Calculated properties

When W2BC2 in Imm2 is calculated with r2SCAN+rVV10 (remark: doubtful: it includes the strain energy of another functional's geometry), the enthalpy of formation is 0.48 eV per atom.

When Ta2Si3 in C2/m is calculated with PET-OMat-S (machine-learned potential), the enthalpy of formation is -0.30 eV per atom.

We ran PET-OMat-S (machine-learned potential) on Sc4Ru2LiCu in P4/mmm (1 + 1 superlattice) and found that its enthalpy of formation is -0.39 eV per atom.

When VTaBi2O8 in I-4m2 ((1,1) superlattice) is calculated with DFT (PBEsol), the enthalpy of formation is -2.08 eV per atom.